Simulation summary

Formula, Symmetry, Method, Remark, Energy of formation [eV/atom]
Sr4In2Au6Sn7Ge, I-42m, optPBE-vdW, -, -0.49
rhombohedral FeIr₂Pd, "R3m, rhombohedral", HSE06, doubtful: it includes the strain energy of another functional's geometry, 0.03